| Formula | Symmetry | Theory | a-axis lattice constant [angstrom] | Lattice constant b [angstrom] | Lattice constant c [angstrom] |
|---|---|---|---|---|---|
| HfZr2TaS8 | C2/m | r2SCAN+D3(BJ) | 24.26 | 3.572 | 6.206 |